Computed values

tetragonal Sc5PdIn4 (space group #123), with the lattice vectors of Sc5PdGe4
functional: r²SCAN
mean nearest-neighbour (NN) spacing: 2.888 Å
In-site bond length averaged over the 12 nearest neighbours: 3.019 Å